HISS run on ordered Hf0.5Zr0.5O2 (No. 7), oxygen divacancy, O site with Hf×2, Zr×1 at ⟨d⟩ = 2.11 Å plus O site with Hf×2, Zr×2 at ⟨d⟩ = 2.19 Å, spin moment 0 μB at q = +2, 1 μB at q = +1 (remark: a lower electronic state was found; the host also self-traps holes; such values missed their lab check) finished: vertical emission energy for radiative hole capture at charge state +1 = 3.19 eV, vertical photoionization energy for hole emission from charge state +2 = 5.77 eV